First-principles data

[r2SCAN] PtRb2 [P63/mmc, hexagonal]: magnetic moment per atom = 0.0 μ_B/atom
[r2SCAN] CaGaZn [P-6m2, hexagonal]: cell volume per atom = 21 A^3/atom